First-principles data

Task: estimate the r²SCAN result for P on In's site next to Si on In's site in zinc-blende InP (F-43m) (charge +1, Cs symmetry, local vibrational mode: the 6th highest of 10 found about its light atoms, in a phonon gap) (remark: the defect has a further local mode, which wasn't calculated; further local modes may be missing).
Answer: fraction of the mode's kinetic energy on a P atom 2.33 Å from the defect's Si atom 0.05 and fraction of the mode's kinetic energy on a P atom 2.29 Å from the defect's Si atom 0.04

Q: What does RPBE give for complex of one Al atom on an Lu site and one Lu vacancy in cubic Al2 Lu1 (Fd-3m, No. 227) (remark: the same calculation in r2SCAN missed its lab check on diffusion in compounds)?
A: The E_mig is 1.19 eV and the activation enthalpy of diffusion, ΔHf + ΔHm, at stoichiometry and 300 °C is 4.43 eV.

Q: What does LDA on r2SCAN+rVV10 geometries give for a vacancy of O at the 180° domain wall on (010) in polar orthorhombic (Pca21) HfO2 (with the tetragonal pattern reversed and the polar layers in register, which is locally Pbca, charge 0, defect at (0.25, 0.75, 0.25) of the non-polar parent's cell, 3-fold O site, one defect per 106 Å² of wall) (remark: not checked against measurements)?
A: The binding energy between defect and domain wall, Eb > 0 for attraction is 0.015 eV and the absolute difference in defect energy between the two domains is 0.001 eV.

Q: What does r2SCAN+rVV10 give for wurtzite-type Al0.75Sc0.25N with calcium substituted on 8.33% and titanium on 8.33% of the cation sites (zero stress, one Al28Sc12Ti4Ca4N48 special quasirandom structure (SQS))?
A: The ECN of Ca is 4.1, the mean bond length at Ca sites is 2.269 Å, the ECN of N is 3.6 and the mean bond length at N sites is 1.946 Å.

Q: What does CCSD(T)//ωB97X-D3(BJ) give for the gas-phase dissociative electron attachment e⁻ + Ga(allyl) → Ga⁻ + allyl (remark: not checked against measurements; an atom's spin-orbit lowering may be too small)?
A: The thermochemical onset at 0 K is 2.02 eV.

Task: estimate the ωB97M-V/SMD//B3LYP-D4 with no outer waters result for the aqueous species Fe(CN)(H2O)5²⁺ (octahedral, sextet, ligand bound by 1 C; ligand, in any protonation state: cyanide).
Answer: HOMO energy -11.624 eV, ε_LUMO (orbital may be diffuse) -2.527 eV, continuum solvation free energy ΔG_solv -1030.6 kJ/mol and dipole moment relative to the centre of mass 15.46 D

Q: What does r2SCAN-D4/SMD//B3LYP-D4 give for the wet-etch step in which HBr in water breaks the Zr-O bond of the ZrO2 cluster model Zr(OH)3-OZr(OH)3 (explicit solvation by 3 extra waters, 1 molar etchant in preassociated form, bond from metal to entering group formed first) (remark: this method missed its lab check; the metal has fewer neighbors than in many solids, so may react far more easily than its film; the metal may hold too few waters; ωB97M-V's barriers on metals are below measured ones; forms with a further bridge, which can be much lower, were left out)?
A: The Gibbs free energy of activation ΔG‡ at 25 °C for the greatest climb from the reactants or any previously reached minimum is 45.3 kJ/mol and the log10 of the pseudo-first-order Eyring rate constant per bond in s⁻¹ at 25 °C and 1 mol/L preassociated etchant is 4.9.

Q: What does one-shot HSE06 on r2SCAN+rVV10 orbitals and geometries give for a free-standing (100) film of 6 cation layers cut from polar orthorhombic (Pca21) HfO2 (polar axis c, 1×2 cell, bare, doped with 1 Si for Hf per 51 Å² cell, dopants in the second cation layer) (remark: not checked against measurements; the doped film is only metastable)?
A: The solution energy with α-cristobalite consumed and monoclinic HfO2 released is 0.479 eV per Si.

Q: What does HSE06 ΔSCF on r2SCAN+rVV10 geometries give for a C atom (bonded to 3 H and Al) of intact adsorbed AlMe on surface-hydroxylated (0001) α-Al2O3 (areal density of bridging OH = 15.3 nm⁻²) (θ = 0.73 nm⁻²) (remark: not checked against measurements; at best metastable, as a reacted form is lower; a bond of the surface opens)?
A: The core-level C 1s binding-energy shift (relative to C bonded to 3 H and Al in gaseous AlMe) is -2.69 eV.

Q: What does RPBE on r2SCAN geometries give for vacancy-mediated migration of cobalt in tetragonal Al1 N2 Ti1 (I41/amd, No. 141) (alloy with ordered site occupancy, diffusing atom at a N lattice site, forming a pair with a missing N atom) (remark: not checked against measurements)?
A: The impurity–vacancy binding energy (positive if attractive) is 0.99 eV.

Task: estimate the ωB97X-D3(BJ) result for gaseous CH2=NH⁺ (doublet, cation of: methanimine).
Answer: stockholder (Hirshfeld) charge on the CH2 group 0.59 e, stockholder (Hirshfeld) charge on the NH group 0.41 e, sum of Hirshfeld atomic spin populations over the CH2 group 0.19 and sum of Hirshfeld atomic spin populations over the NH group 0.81

Task: estimate the r²SCAN result for a Zn atom (bonded to 4 O; to 3 O without the defect; 3.18 Å from the defect) at an O vacancy holding one H (charge +1; as H on metal; the missing O was bonded to 1 In and 2 Ga; nearest metals In at 2.0 Å, Ga at 2.7 Å, Ga at 2.9 Å, Zn at 3.2 Å and Zn at 3.3 Å) in low-density a-InGaZnO4 (ρ = 4.75 g/cm³) (remark: not checked against measurements; a learned potential made the glass; includes a lasting rearrangement of the glass; without the cell's charged background, about 0.2 eV higher per unit of positive charge; with the core hole its sign may differ).
Answer: Zn 1s binding energy shift in the initial-state approximation, relative to the Zn mean in the pristine film 0.14 eV and change in the atom's initial-state Zn 1s binding energy on introducing the defect -0.61 eV

Q: What does harmonic transition-state theory on r2SCAN+rVV10//rev-vdW-DF2 give for CNH2(a) → CNH(a) + H(a) on the Mo(111) facet (remark: the same calculation in rev-vdW-DF2 missed its lab check on barriers)?
A: The 200 °C forward rate constant, log10(k/s⁻¹) is 5.3, the 300 °C forward rate constant, log10(k/s⁻¹) is 6.8, the 400 °C forward rate constant, log10(k/s⁻¹) is 7.8 and the log10 kb (s⁻¹ per site, unit coverages) at 300 °C is 0.3.

Task: estimate the optB88-vdW//rev-vdW-DF2 result for adsorbed PH on Pt(111) (remark: the same calculation in rev-vdW-DF2 missed its lab check).
Answer: reaction energy of formation from gaseous PH3 and gaseous H2 -2.20 eV

Q: What does HISS give for nitrogen-site sulfur in beta-Si3N4 (N sublattice position coordinated by 3 Si atoms, mean separation 1.74 Å, total spin magnetization 1 μB (charge state -2), 0 μB (charge state -3), metastable state of the -2 defect) (remark: it has rearranged away from the named sites; one charge is never the lowest (negative U); such values missed their lab check)?
A: The lattice relaxation energy in charge state -2, starting from the relaxed structure of charge state -3 is 1.29 eV, the Huang–Rhys factor in charge state -2, starting from the geometry of charge state -3 is 37, the effective harmonic phonon energy of the q = -2 potential energy curve in the -2/-3 configuration coordinate diagram is 30 meV, the lattice relaxation energy in charge state -3, starting from the relaxed structure of charge state -2 is 1.55 eV, the Huang–Rhys factor in charge state -3, starting from the geometry of charge state -2 is 47 and the effective harmonic phonon energy of the q = -3 potential energy curve in the -2/-3 configuration coordinate diagram is 30 meV.

Task: estimate the r2SCAN ΔSCF on r2SCAN+rVV10 geometries result for a surface Si atom (bonded to 3 Si, and to Ta of the adsorbate; 0.3 Å below the adsorbate-free surface's top heavy atom) beside reacted TaCl5 (split into Cl4Ta (on Si) and Cl (on Si)) on p(2×2) asymmetric-dimer reconstruction of clean Si(100) (θ = 0.85 nm⁻²) (remark: its lab check passed, but had no case like this; other products may be lower).
Answer: binding energy Eb of the silicon 2p3/2 level with respect to the vacuum level of the surface without adsorbates (calibrated to one measured line) 104.38 eV, ΔBE(Si 2p3/2) vs. the substrate peak 0.13 eV, initial-state Si 2p3/2 chemical shift referenced to the substrate signal 0.18 eV and Si 2p3/2 final-state shift vs. the substrate line -0.05 eV

Task: estimate the ωB97M-V/SMD//B3LYP-D4 result for the third transition state in the aqueous cleavage of the Mo-O bond of MoO2(OH)-OMoO2OH (a cluster model of MoO3) by H2O2 (keeping its O-O bond) (3 further explicit waters, etchant at 1 mol/L, a path on which the metal first binds the new group; at this point: Mo-O breaks).
Answer: Wiberg bond index of the Mo–O bond to the leaving group 0.05, IAO charge on the central Mo atom 1.92 e and intrinsic atomic orbital (IAO) charge of the departing oxygen -0.74 e

Q: What does transition-state theory on ωB97M-V//r2SCAN+rVV10 give for the reaction C3H9OSi* + H2 → C3H10OSi + H* at a full inhibitor layer of (dimethylamino)trimethylsilane (bound by SiMe3(NMe2) + H* → SiC3H9* + C2H7N; 3.4 per nm²) on amorphous TiO2 with 4.1×10¹⁴ OH/cm² (1.46 nm² slab cell, gas phase at 10 Pa) (remark: r2SCAN+rVV10 missed its lab check on layers' densities and losses; one patch of a glass that a learned potential made)?
A: The log10(r_net / s⁻¹) per site at 150 °C, competing reactions neglected is -18.1, the log10(r_net / s⁻¹) per site at 250 °C, competing reactions neglected is -14.2, the log10(r_net / s⁻¹) per site at 350 °C, competing reactions neglected is -11.5 and the log10(r_net / s⁻¹) per site at 450 °C, competing reactions neglected is -9.5.

Q: What does optB88-vdW//rev-vdW-DF2 give for *SiBrI3 → *SiI3 + *Br on Mo3Si(110) (Si-terminated) (remark: the same calculation in rev-vdW-DF2 missed its lab check; it probably has a faster way to split; no saddle was found on the path)?
A: The Ea along the proposed path (from the adsorbed reactant) is 0.42 eV and the barrier along the proposed path, relative to the gas-phase reactant is -2.07 eV.

Q: What does harmonic transition-state theory on rev-vdW-DF2 give for the reaction RuO(tmm)* → Ru(tmm)* + O* on Ru(10-11) (tmm: trimethylenemethane) (remark: this method missed its lab check on barriers)?
A: The 200 °C forward rate constant, log10(k/s⁻¹) is 7.2, the 300 °C forward rate constant, log10(k/s⁻¹) is 8.2, the 400 °C forward rate constant, log10(k/s⁻¹) is 8.9 and the log10 kb (s⁻¹ per site, unit coverages) at 300 °C is 7.1.

Task: estimate the ωB97M-V/SMD//B3LYP-D4 result for H2O2-mediated Nb–O bond scission in the Nb2O5 model cluster NbO(OH)2-ONbO(OH)2 in water without cleavage of the etchant's O–O bond (3 additional explicit waters, etchant concentration 1 mol/L, via initial coordination of the entering group to the metal) (remark: this method missed its lab check; no saddle was found, so a constrained structure stands in for it; includes the metal's uptake of water; the metal may hold too few waters; forms with a further bridge, which can be much lower, were left out).
Answer: G(TS4) − G(separated reactants) for Nb-O cleavage at 25 °C -11.5 kJ/mol

Q: What does r²SCAN give for a Ga atom (bonded to 4 O; 3.43 Å from the defect) at an O vacancy holding two H (charge +2; as one H on metal and a hydroxyl; the missing O was bonded to 2 Ga and 1 Zn; nearest metals Ga at 1.8 Å, Zn at 1.9 Å, Ga at 2.0 Å, Ga at 3.2 Å and Ga at 3.4 Å) in amorphous mixed oxide of indium, gallium and zinc in the atomic proportions 1:1:4 (remark: such values missed their lab check; a learned potential made the glass)?
A: The C_Q (e²qQ/h) of ⁷¹Ga is 34.1 MHz and the EFG tensor asymmetry is 0.16.

Task: estimate the DLPNO-CCSD(T)/CBS//B3LYP-D4 plus ωB97M-V/SMD solvation result for water-induced Si–C bond rupture in a low-κ organosilicate modeled as a SiF3-CH3 cluster in aqueous solution (1 further explicit water, in pure water, associative path) (remark: this method missed its lab check; the change with temperature is unreliable; a lower path may exist).
Answer: base-10 logarithm of the per-bond Eyring rate (s⁻¹) in neat water at 80 °C -17.7 and base-10 logarithm of the per-bond Eyring rate (s⁻¹) in neat water at 160 °C -13.5

Task: estimate the transition-state theory with Eckart tunneling on ωB97M-V//ωB97X-D3(BJ) result for the gas-phase reaction CH3CH2SH + cyclo[CH2SiH2CH2SiH2] → CH3CH2SSiH2CH2SiH2CH3 (second reactant: a molecular model of a carbosilane ring of two Si; surface modeled: a low-k organosilicate) (remark: not checked against measurements).
Answer: log10 of the ratio of reaction rate to collision rate at 100 °C in the high-pressure limit -29.4, log10 of the ratio of reaction rate to collision rate at 200 °C in the high-pressure limit -24.4, log10 of the ratio of reaction rate to collision rate at 300 °C in the high-pressure limit -21.2 and log10 of the ratio of reaction rate to collision rate at 400 °C in the high-pressure limit -18.9

Task: estimate the r2SCAN+rVV10 result for Mg (single atom) / free-standing pristine 1L 1T-HfS2 (as adsorbed).
Answer: QB(Mg) 1.68 e and nearest-neighbour Mg–S distance 2.34 Å

Task: estimate the r2SCAN+rVV10 result for tricarbonyl(2,3-dimethylbutadiene)ruthenium adsorbed on bare α-MoO3(010) (molecular adsorbate, areal density 0.77 nm⁻²) (remark: not checked against measurements; the gap nearly closes, so it's sensitive to the cell and method).
Answer: adsorption energy (negative if bound) -0.65 eV

Q: What does HISS give for a Si dangling bond (backed by three Si, a centre of the Pb family) near the interface of SiO2 on Si(111), model 2 (1.1 Å on the silicon side of interface no. 2) (remark: one site in one model; the same calculation in HSE06 failed its lab check)?
A: The +1/0 CTL with respect to the VBM of Si is 0.23 eV and the 0/-1 CTL with respect to the VBM of Si is 1.33 eV.

Task: estimate the r²SCAN result for the Σ51 (551)[1-10] symmetric tilt grain boundary in rock-salt TiC (remark: not checked against measurements).
Answer: grain boundary energy per unit area 1.848 J/m2 and grain boundary excess volume per unit area 0.22 Å

Q: What does DD-PBE0 on r2SCAN+rVV10 geometries give for perovskite-phase SrHfO3 (biaxially strained (001) film, ε = +2%, Pnma structure) (remark: not checked against measurements)?
A: The computed Eg is 6.21 eV.

Task: estimate the ωB97M-V/SMD//B3LYP-D4 with 12 explicit outer waters result for [WO2(C3H2O4)(OH)(H2O)]⁻(aq) (octahedral, singlet, ligand bound by 2 carboxyl O; ligand, in any protonation state: malonate).
Answer: total IAO charge on the outer water molecules -0.10 e

Task: estimate the scalar-relativistic LDA result for a two-atom system of uncharged Sn and Hg in free space (energy: CM frame, scattering: classical, potential: repulsive part, state: lowest found) (remark: not checked against measurements).
Answer: cross section for momentum transfer at an energy of 100 eV 5.80 Å², cross section for momentum transfer at an energy of 300 eV 3.85 Å², cross section for momentum transfer at an energy of 1000 eV 2.22 Å² and cross section for momentum transfer at an energy of 3000 eV 1.25 Å²

Task: estimate the ωB97M-V//ωB97X-D3(BJ) result for gaseous CH3CHFCH3 (name: 2-fluoropropane).
Answer: adiabatic ionization potential 10.77 eV